Calculated properties

* N2H4 adsorbed on Mo(321) precovered with 7.2 Cl per nm², 1.11 nm² cell: r²SCAN+rVV10//rev-vdW-DF2 (remark: the same calculation in rev-vdW-DF2 missed its lab check on clean surfaces) binding energy to the surface (negative if bound) -1.94 eV, shift in adsorption energy vs. the clean surface (positive if weaker) 0.11 eV
* beta-Si$_{3}$N$_{4}$, phosphorus replacing silicon: DD-RSH-CAM (remark: the carriers may be the host's own; a charge may not be stable; this method missed its lab check) lowest value of q among the stable charge states -5 e
* anatase TiO$_{2}$ (I41/amd) doped with Si on 6.25% of the Ti sites (1.8×10²¹ cm⁻³), neutral dopants in a periodic supercell, undoped r2SCAN lattice parameters, without SOC: DFT (r2SCAN) (remark: not checked against measurements) CB velocity ratio (doped/undoped, corrected for zone folding, at the E$_{F}$ expected for 1 e⁻ per dopant) 0.96, unfolded conduction-band spectral weight at the Fermi level expected for one electron per dopant 90 %, site-projected CB weight on Si (at the filling level for 1 electron/dopant) 0.0 %, projection of the pristine host conduction band onto the atom the dopant replaces, at the Fermi energy assuming one electron per dopant 6.0 %
* the reaction H2O2* → OOH* + H* on Ir(111) precovered with 1.9 (Cp) per nm², 1.61 nm² cell: RPBE//rev-vdW-DF2 (remark: the layer has a lower arrangement that the search missed; any barrier to entering the layer is left out) transition-state level on the energy profile, with the gas-phase reactant as zero 0.47 eV
* hydroxylated monoclinic HfO2(-111), with 2.3 terminal OH and 2.3 bridging OH per nm², C atom (in C2H6ClSi; bonded to 3 H and Si; one of 2 alike) of reacted SiMe2Cl2 (split into C2H6ClSi (on Hf and O) and Cl (on Hf)), coverage 0.76 per nm²: r²SCAN ΔSCF on r²SCAN+rVV10 geometries (remark: not checked against measurements; other products may be lower) core-level C 1s binding-energy shift (relative to C bonded to 3 H and Si in gaseous SiMe2Cl2) -1.35 eV, initial-state part of the C 1s shift (relative to C bonded to 3 H and Si in gaseous SiMe2Cl2) -0.36 eV, final-state (screening) part of the C 1s shift (relative to C bonded to 3 H and Si in gaseous SiMe2Cl2) -0.99 eV
* orthorhombic Nb$_{7}$B$_{4}$C$_{4}$ (Immm), r2SCAN-relaxed structure, a < b < c: r²SCAN + Boltzmann transport with a constant mean free path (remark: this method missed its lab check; so anisotropic that a polycrystal's value can lie far from the mean) ordinary Hall coefficient for B ∥ a and ω$_{cτ}$ ≪ 1 at 295 K (R$_{H}$ < 0 for electrons) -6.86 ×10⁻¹⁰ m³/C, weak-field ordinary Hall coefficient at 295 K with the magnetic field along the b axis -7.22 ×10⁻¹⁰ m³/C, ordinary weak-field Hall coefficient at 295 K with the field along the c axis (negative for electron-like carriers) -2.69 ×10⁻¹⁰ m³/C, directionally averaged low-field Hall coefficient R$_{0}$ at T = 295 K -5.59 ×10⁻¹⁰ m³/C
* MgZnO2 (Pmc21), Al on Mg's site, an ordered alloy: hybrid DFT (HSE06) (remark: a further charge may be stable; this method missed its lab check) most positive stable charge 1 e, lowest value of q among the stable charge states 0.00 e
* gas-phase proton-transfer reaction SiHI$_{2}$NH$_{2}$ + NH$_{3}$ → SiI$_{2}$(NH$_{2}$)$_{2}$ + H$_{2}$: PW6B95-D3(BJ)//ωB97X-D3(BJ) enthalpy of reaction at 298 K -63.3 kJ/mol
* short-circuited capacitor of wurtzite Al$_{0.67}$Sc$_{0.33}$N (0001) between a Mo(110) bottom electrode and a W(110) top electrode, 8 cation planes thick, ordered alloy with zigzag chains of the rarer cation, bcc Mo and bcc W strained to fit the film, abrupt single-domain model, polarized away from the top interface, at the interface that the polarization points away from: r²SCAN+rVV10 (remark: not checked against measurements) N$_{contacts}$/A for N(film)–W(electrode) 18.1 per nm², smallest interatomic separation between film-side N and electrode-side W 2.05 Å, average N(film)–W(electrode) contact distance 2.31 Å, N$_{contacts}$/A for Al(film)–W(electrode) 18.1 per nm², smallest interatomic separation between film-side Al and electrode-side W 2.68 Å, average Al(film)–W(electrode) contact distance 3.05 Å
* aqueous Ga(NH$_{2}$)$_{2}$(NH$_{3}$)-NHGa(NH$_{2}$)$_{2}$(NH$_{3}$) + HF + H$_{3}$O⁺ reaction (Ga–N cleavage, GaN cluster model), explicit solvation by 3 extra waters, 1 molar etchant in preassociated form, bond from metal to entering group formed first: PBE0-D3(BJ)/SMD//B3LYP-D4 (remark: this method missed its lab check; the metal has fewer neighbors than in many solids, so may react far more easily than its film; the metal may hold too few waters; ωB97M-V's barriers on metals are below measured ones; forms with a further bridge, which can be much lower, were left out) ΔG‡ at 25 °C (maximum rise in G from the reactants or any prior minimum) 65.5 kJ/mol, log10 of the per-bond transition state theory rate in s⁻¹ at 25 °C with 1 M preformed etchant complex 1.3
* [Hf(H$_{2}$P$_{2}$O$_{7}$)(OH)$_{2}$(H$_{2}$O)$_{4}$] species in an aqueous medium, capped trigonal prismatic, singlet, ligand bound by 1 phosphoryl O, protonated at phosphoryl O ×2; ligand, in any protonation state: pyrophosphate: B3LYP-D4/C-PCM with no outer waters Hf–phosphoryl O bond length 2.163 Å, shortest Hf–O(hydroxide) distance 2.012 Å, maximum Hf–OH bond distance 2.022 Å, minimum Hf–O(H2O) bond distance 2.239 Å, maximum Hf–O(water) bond length 2.312 Å
* SnO$_{2}$ glass, one Kr atom, deepest energy well in a single cell, centered 2.69 Å from the closest atom of the undisturbed matrix, with a closest contact of 2.83 Å between Kr and O: r²SCAN+rVV10 (remark: not checked against measurements; a learned potential made the glass) solution energy (relative to the free gas, negative if bound) 0.30 eV, zero-point vibrational energy (ZPVE) correction to the solution energy 0.02 eV
* antipolar orthorhombic (Pbca) HfO2 with Ba on 6.25% of the cation sites and Nb on 12.5% of the cation sites, stress-free, one quasi-random Hf26Nb4Ba2O64 cell: r²SCAN+rVV10 (remark: not checked against measurements) minimum pseudocubic lattice parameter 5.025 Å, b$_{pc}$ (a$_{pc}$ ≤ b$_{pc}$ ≤ c$_{pc}$) 5.085 Å, longest pseudocubic axis 5.256 Å
* orthorhombic iridium silicide IrSi (Pnma), dissolved Ga, element-rich limits at μ$_{i}$ = μ$_{i}$(pure element) or where a vacancy formation energy reaches zero, other compounds neglected: RPBE on r²SCAN geometries (remark: not checked against measurements) Q$_{int}$ (equilibrium, Ir-rich, from the most stable site) 2.96 eV, Q$_{int}$ (equilibrium, Si-rich, from the most stable site) 2.71 eV
* GaAs (F-43m), Au on Ga's site at the As core of the Lomer edge dislocation, Burgers vector 1/2⟨110⟩, line along ⟨110⟩, glide plane (001), core structure: 5/7 ring, one defect per 16.0 Å of line: DFT (r2SCAN) (remark: this method missed its lab check in Si; includes the potential of a charged line, which depends on the cell; the crystal between the cell's cores is strongly sheared) E$_{b}$ to the dislocation (q = -2, E$_{b}$ > 0 attractive) 1.76 eV
* zinc-blende InP (F-43m), Cr on In's site, net spin 2 μB at charge +1 and 3 μB at charge 0: HISS + one-dimensional multiphonon theory with HSE06 coupling (remark: may be a broken-symmetry spin state; such values missed their lab check badly, and real capture can be far faster) direct nonradiative multiphonon hole capture cross section at T = 300 K, initial charge state 0 1.4e-14 cm²
* InGaZnO$_{4}$ in the amorphous phase, O atom (bonded to 1 In, 1 Ga and 1 Zn; 3.56 Å from the defect) at an O vacancy with one H 2.1 Å away (charge -1; as H on metal; the missing O was bonded to 1 Ga and 2 Zn; the metals nearest to the vacant site are Zn at 1.4 Å, Ga at 1.6 Å, Zn at 2.8 Å, Zn at 3.4 Å and Zn at 3.6 Å): DFT (r2SCAN) (remark: such values missed their lab check; a learned potential made the glass; metals trap two of the electrons, and in HSE06 such forms are almost never as stable as charge +1) ¹⁷O C_Q 5.01 MHz, quadrupolar asymmetry 0.46
* monoclinic tungsten oxide WO$_{3}$ (P2$_{1}$/c), gadolinium replacing tungsten: r²SCAN with HSE06 band edges (remark: a further charge may be stable) most positive stable charge -1 e, lowest value of q among the stable charge states -3 e
* In-Ga-Zn oxide (amorphous, 2:3:1 metal atomic ratio), O atom (bonded to 2 In and 1 Ga; to 2 In and 2 Ga without the defect; 2.44 Å from the defect) at an O vacancy holding two H (charge 0; as two H on metals; the missing O was bonded to 2 In and 2 Ga; nearest metals Ga at 2.2 Å, In at 2.3 Å, In at 2.4 Å, Ga at 2.5 Å and In at 3.4 Å): DFT (r2SCAN) (remark: such values missed their lab check; a learned potential made the glass; the sign means little, as η is near 1) ¹⁷O C_Q -3.60 MHz, quadrupolar asymmetry 0.92
* rhombohedral BaTiO3 (R3m), interstitial Ag: r²SCAN with HSE06 band edges (remark: a lower state may be missing; less sure for a partly filled d or f shell; the host's gap is unsure) triple donor level (3+/2+) above E$_{v}$ 1.58 eV, triple donor level (3+/2+) below E$_{c}$ 2.38 eV, double donor level (2+/1+) above E$_{v}$ 2.05 eV, double donor level (2+/1+) below E$_{c}$ 1.91 eV
* amorphous SiOₓ with x = 1.75 (modelled as Si40O70), reaction Si-Si + HCl → Si-Cl + H-Si of one molecule with one Si-Si bond, at one 2.3 Å bond picked for a low product, with the attacked Si bonded to 3 O and 1 Si, and the leaving Si to 3 O and 1 Si at angles of 110°, 110° and 111° to the bond: transition-state theory on r²SCAN+rVV10 (remark: not checked against measurements; the glass is a bond-switching model; other bonds change too; the highest of 2 saddles; no tunnelling or back reaction) lg A at 25 °C (prefactor A in s⁻¹, incl. ZPVE contribution) 11.9, log₁₀ k (k in s⁻¹, from the reactant complex, 400 °C) -5.6, reaction rate per bond at 400 °C in equilibrium with a gas reservoir at 1 bar (log10 of the value in s⁻¹) -8.9, lg A at 400 °C (prefactor A in s⁻¹, incl. ZPVE contribution) 11.8, log₁₀ k (k in s⁻¹, from the reactant complex, 900 °C) 1.7, reaction rate per bond at 900 °C in equilibrium with a gas reservoir at 1 bar (log10 of the value in s⁻¹) -2.6
* Zn$_{0.67}$Mg$_{0.33}$O (wurtzite), Ga content 4.17% of cation sites, compensating cation vacancies 2.08% of cation sites, fully relaxed, one Zn$_{29}$Mg$_{16}$Ga$_{2}$O$_{48}$ SQS, lowest unconstrained polarization switching pathway found for 48 f.u.: DFT (LDA) (remark: not checked against measurements) transition-state energy for polarization switching, relative to the initial polar state 37.2 meV per formula unit
* polar orthorhombic (Pca21) HfO2 with Ti on 12.5% of the cation sites, clamped to the polar phase's (111) plane at 0% biaxial strain, in its own lowest orientation, one quasi-random Hf28Ti4O64 cell: HSE06 on r²SCAN+rVV10 geometries (remark: not checked against measurements) highest occupied level relative to that of the polar Pca2_1 film, aligned at the anions 0.00 eV, conduction band edge relative to that of the polar Pca21 film, with levels aligned at the anions 0.00 eV
* amorphous In-Ga oxide (In:Ga = 1:5), Ga atom (bonded to 4 O; 2.54 Å from the defect) at an O vacancy holding one H (charge -1; as H on metal; the missing O was bonded to 1 In and 2 Ga; nearest metals Ga at 1.4 Å, Ga at 1.6 Å, In at 2.4 Å, Ga at 2.8 Å and Ga at 3.4 Å): HSE06 on r²SCAN geometries (remark: such values missed their lab check; a learned potential made the glass; metals trap two of the electrons, and in HSE06 such forms are almost never as stable as charge +1) ⁷¹Ga quadrupole coupling constant (C_Q) 22.6 MHz